DFT results

cubic SrVO3 (Pm-3m)
functional: r²SCAN
lowest of the three principal plasma energies: 3.26 eV
principal plasma energy ratio ħω_p,mid/ħω_p,max: 1
solar absorptance of a flat surface: 67 %
daylight transmittance at a film thickness of 10 nm: 92 %
plasmonic quality factor −ε_1/ε_2 at 633 nm: 0.00
R(633 nm): 10 %

Na3LuAt6 (C2/m)
functional: r²SCAN
calculated VBM–CBM gap: 3.37 eV

Y2Bi2O7 (P21)
functional: r²SCAN
hydrostatic piezoelectric coefficient d_h: 11.4 pC/N
lowest principal piezoelectric d coefficient (E ∥ polar axis): -4.9 pC/N
largest shear piezoelectric strain constant: 15.8 pC/N
highest piezoelectric coupling k² for thickness-shear vibration: 5.6 %

CaSnB2O6 (R-3), temperature: 300
functional: Boltzmann equation in PET-MAD, on a structure that the potential relaxed and DFT didn't
coherence fraction κ_C/κ_L at 300 K (MLIP, BTE): 2.55 %
4-phonon scattering normalised by total scattering for heat-transporting modes at 300 K (phonon Boltzmann equation, MLFF): 4.4 %
Λ at κ_cum/κ_L = 0.5 (MLP-based phonon BTE, 300 K): 48.2 nm
a-axis lattice thermal conductivity at 300 K (BTE, machine-learned potential): 12.33 W/mK
bb component of the lattice thermal conductivity tensor at 300 K (BTE with MLIP force constants): 12.33 W/mK
c-axis lattice thermal conductivity at 300 K from the Boltzmann transport equation with a machine-learned potential: 7.83 W/mK

ScAsTe (Pnma)
functional: r²SCAN
aa component of the lattice thermal conductivity tensor at 300 K (BTE with r2SCAN force constants): 4.34 W/mK
b-axis lattice thermal conductivity at 300 K from the Boltzmann transport equation with r2SCAN: 5.76 W/mK
κ_L along c at 300 K (r2SCAN-BTE): 3.39 W/mK
mean free path above which phonons carry half of the heat at 300 K (Boltzmann transport, r²SCAN): 27.4 nm
Tr(κ_L)/3 of the isotopically pure material at 300 K (BTE, r2SCAN functional): 4.55 W/mK
relative weight of four-phonon processes in the scattering of heat-conducting phonons at 300 K (r2SCAN Boltzmann transport): 4.1 %

GeSb2Te4 (C2/m)
functional: r2SCAN+rVV10
magnetic moment: 0.00 μ_B/atom

Mg2ZnGa (I4/mcm), (321) surface
functional: r²SCAN
remark: perhaps lowered by a distortion
E_surf: 0.74 J/m^2

W2RhPt3 (C2)
functional: the Boltzmann equation for a metal (on r2SCAN's electron-phonon coupling, with PBEsol's spin-orbit correction)
r2SCAN electron mean free path at 300 K, including any spin-orbit correction: 8.4 nm
intrinsic (phonon-limited) resistivity ρ_e-ph at T = 300 K (r²SCAN plus SOC correction, if any): 13.42 μΩ-cm
ρ(300 K) for 8 nm × 8 nm wire: 17.8 μΩ-cm
electron Drude lifetime τ_D at T = 300 K from r2SCAN, with spin–orbit correction if any: 10.8 fs
resistivity along the most resistive direction divided by that along the least resistive (r²SCAN, any spin-orbit correction included): 4.56
lowest principal value of ρ_e-ph at 300 K from r2SCAN with any correction for spin-orbit interaction: 7.58 μΩ-cm